With rev-vdW-DF2, we obtain for the reaction SiH2Cl2* → SiH2Cl* + Cl* on Si-terminated NiSi2(111) precovered with 15.6 Si per nm² (1.15 nm² cell) a Si-Cl bond length in the transition state (breaking bond) of 2.19 Å, an abs(ν$_{imag}$) at the TS, rigid slab of 112 1/cm, a net Bader charge of the adsorbate at the transition state of -0.32 e and a zero-point vibrational energy correction to the forward reaction barrier of -0.03 eV.
With rev-vdW-DF2, we obtain for SiH$_3$Cl* → SiH$_3$* + Cl* on Co/Si-terminated CoSi(100) with 3.4 preadsorbed CH$_2$CHCH$_2$ per nm² (A = 1.17 nm²) (remark: the layer rearranges into a higher form than its reference, and a lower one may exist) a Si-Cl bond length in the transition state (breaking bond) of 3.15 Å, an abs(ν$_{imag}$) at the TS, rigid slab of 97 1/cm, a net Bader charge of the adsorbate at the transition state of -0.49 e and a zero-point vibrational energy correction to the forward reaction barrier of -0.01 eV.